Simulation summary

When a (100) film of NiSi (~10 Å thick, outermost Si replaced by Ge) is calculated with revPBE, the density of states within about 0.2 eV of the Fermi level is 0.436 states/eV per atom. We ran WC on Ag3Cd (space group P63/mmc, #194) and found that its density of states within about 0.2 eV of the Fermi level is 0.227 states/eV per atom. We ran r2SCAN+SOC on a sheet of HfTaSe4 (space group C2/m, #12) (thickness 1 layer) and found that its density of states within about 0.2 eV of the Fermi level is 0.364 states/eV per atom. We ran PW91 on the (110) face of zinc-blende InBi (14.5 Å thick film) (remark: doubtful) and found that its density of states within about 0.2 eV of the Fermi level is 0.049 states/eV per atom.